DFT results

[HSE06] In3AlBi4 in R3m: theoretical VBM–CBM gap = 0.0 eV
[MACE-MPA-0 (machine-learned potential)] Li2Ca4PNSe2 in I4/mmm: maximum zone-centre vibrational frequency of the computational cell = 640.1 cm^-1
[PBEsol] wurtz-kesterite Cu2ZnSiS4, (001) in-plane biaxial strain of +0.75%: lowest zone-center optical phonon frequency (negative if imaginary) = 68.90 cm^-1, mean clamped-ion dielectric constant = 7.777, zero-frequency electronic refractive index (directional average) = 2.789
[r²SCAN+D3(BJ)-ATM] ordered MgS0.8Te0.2 in R3m: me* = 0.27 m_0
[HSE06] LiAgAl2Se3Te in P1: theoretical VBM–CBM gap = 2.9 eV
[PET-OMat-S (machine-learned potential)] TiNb3Cu2Al6 in R3m: G_VRH = 100.4 GPa, Hill Young's modulus EH = 242.1 GPa, maximum zone-centre vibrational frequency of the computational cell = 519.6 cm^-1, E_mix (ref. Nb2CuAl3 and Ti2CuAl3, both R-3m) = -5.977 meV per atom, ν_VRH = 0.205, longitudinal sound speed in the polycrystalline material = 6.976 km s⁻¹
[HSE06] MnNi3 in R-3m: density of states within about 0.4 eV of the Fermi energy = 0.364 states/eV per atom, spin polarization ratio near the Fermi energy = -42.80 %, highest spin moment of any atom = 3.947 μ_B; vs expt.: MnNi3 (Cu3Au type, ordered, Pm-3m): ordered moment = 3.18 μB (for Mn, 298 K, neutron diffraction)
[r²SCAN+rVV10] PbHg4Te5 in Imm2 (remark: doubtful): me* = 0.50 m_0
[r²SCAN] Al6P2AsSb3 in P3m1, +3% biaxial strain in (11-20), no Poisson relaxation: theoretical minimum direct band gap = 0.523 eV
[HSE06] InGaAsP in P-4m2, -1.5% strain applied along the [001] axis: theoretical minimum direct band gap = 1.228 eV, energy difference ΔE with respect to the unstrained lattice = 1.275 meV per atom, axial stress under uniaxial loading (tensile positive) = -1.103 GPa
[PBEsol] PbS2 in I4/mcm: G_VRH = 24.77 GPa, Hill Young's modulus EH = 65.36 GPa, elastic stiffness constant C11 = 84.48 GPa, elastic stiffness constant C12 = 59.85 GPa, elastic stiffness constant C13 = 43.12 GPa, elastic stiffness constant C33 = 83.90 GPa
[HSE06] θ-TaN, +1.5% biaxial strain in (10-10), no Poisson relaxation: theoretical VBM–CBM gap = 0.0 eV; vs expt.: unstrained TaN (ε, hexagonal B35): band gap = 0 eV (a metal, no gap)
[PBEsol] Zn2Ni3As in R-3m: G_VRH = 57.93 GPa, Hill Young's modulus EH = 155.2 GPa, elastic stiffness constant C11 = 217.1 GPa, elastic stiffness constant C12 = 117.9 GPa, elastic stiffness constant C13 = 121.5 GPa, elastic stiffness constant C33 = 314.0 GPa
[r²SCAN] Ta4TiW5 in P4/mmm (remark: without LO-TO splitting): maximum zone-center phonon frequency (no LO-TO splitting) = 274 cm^-1
[r²SCAN] Rb3ZnF6 in P-1: volume per atom = 18 Å³/atom
[r²SCAN] PtAu5 in C2/m: shortest bond length from Pt to its first coordination sphere = 2.840 Å, longest Pt bond length in the first coordination shell = 2.963 Å